Formula, Symmetry, Case, Theory, Result
Re2S3Se, P-6m2, -, optB88-vdW, volume 18.7 A^3/atom
MnPt3O8, No. 12, -, GGA-PBE, maximum local spin moment 2.691 μ_B
HfTiNb2N4, No. 25, -, PET-MAD-S 1.6 (machine-learned potential), formation energy from the elements -1.65 eV per atom
AlAg, No. 166, keeping the AlCu lattice, DFT-LDA, calculated band gap 0.00 eV
CaMgCl4, No. 123, -, GGA-PBE, volume 23.8 A^3/atom
MgZnSn2O6, Pmc21, -, SevenNet-l3i5+D3(BJ) (machine-learned potential), formation energy from the elements -1.86 eV per atom
GeZrBi2Br2, -, 2D sheet, GGA-PBEsol, E_vac − EF 4.27 eV
AgAl3, No. 12, +0.8% biaxial strain parallel to (001), GGA-PBEsol, longest center-to-vertex distance in the Al coordination polyhedron 2.945 Å; lattice strain Δd/d0 of the (001) planes -0.733 %